Simulation summary

We ran GGA-PBEsol on Ga_Al^{0} (9-fold site) in Al2 Ca2 Ga1 (C2/m, no. 12) (30 atoms per supercell, pure elements as reference) and found that its formation energy is -0.56 eV.
When a neutral Zn-on-Cd antisite in CdZn2S2Te (P3m1) (24-atom cell, from the pure elements) is calculated with vdW-DF3-opt2 (remark: doubtful: it includes the strain energy of another functional's geometry), the formation energy is -0.28 eV.
When a neutral Te vacancy (site 2 of 8) in WMo2VTe8 (P3m1) (36-atom cell, from the pure elements) is calculated with r2SCAN+rVV10, the formation energy is 2.07 eV.
When Ga_La^{0} in Ga2 La1 Sr1 (P-1, no. 2) (32 atoms per supercell, pure elements as reference) is calculated with PET-MAD-S 1.6 (machine-learned potential), the formation energy is 1.61 eV.
When Sc_i^{0} in ordered Sc0.375Ga0.125Al0.5N (Cm, no. 8) (32 atoms per supercell, pure elements as reference) is calculated with MACE-MPA-0+D3(BJ) (machine-learned potential), the formation energy is 3.41 eV.
We ran HSE06 on a neutral Al vacancy (next to 3 As and 1 P) in Ga3Al3P4As2 (Cm) (36-atom cell, from the pure elements) (remark: doubtful: it includes the strain energy of another functional's geometry) and found that its formation energy is 5.13 eV.
When a neutral Cl vacancy (site 1 of 2) in Li2AgBiCl6 (R3) (30-atom cell, from the pure elements) is calculated with vdW-DF-cx (remark: doubtful: it includes the strain energy of another functional's geometry), the formation energy is 3.31 eV.
We ran GGA-PBEsol on Ga_As^{0} (next to 2 Al and 2 Ga) in Al3 As7 Ga4 (R3, no. 146) (56 atoms per supercell, pure elements as reference) (remark: doubtful) and found that its formation energy is 2.53 eV.
We ran SevenNet-0+D3(BJ) (machine-learned potential) on Ga_Al^{0} (site 2 of 4) in ordered In0.125Ga0.375Al0.5P (R3m, no. 160) (48 atoms per supercell, pure elements as reference) and found that its formation energy is 0.40 eV.
When As_i^{0} in As1 P3 (R3, no. 146) (36-atom supercell, P-rich conditions) is calculated with SevenNet-l3i5 (machine-learned potential), the formation energy is 1.15 eV.
When a neutral Pb vacancy in InPb2I5 (Fmmm) (32-atom cell, from the pure elements) is calculated with r²SCAN, the formation energy is 2.92 eV.
When V_Al^{0} in Al2 Ga1 La5 (I4/mcm, no. 140) (32 atoms per supercell, pure elements as reference) is calculated with vdW-DF2 (remark: doubtful: it includes the strain energy of another functional's geometry), the formation energy is 1.08 eV.